With DFT (r2SCAN), we obtain for trigonal VMo₂CrN₄ (space group P3m1, #156) a DOS within ~0.4 eV of E_F of 0.394 states/eV per atom.

With DFT (r2SCAN), we obtain for trigonal Zr₅Ge₃O (space group P-31m, #162) a DOS within ~0.4 eV of E_F of 0.407 states/eV per atom.